First-principles data

With r2SCAN, we obtain for MnFe₁₄Ga (space group No. 65) a formation enthalpy of 0.00 eV atom⁻¹.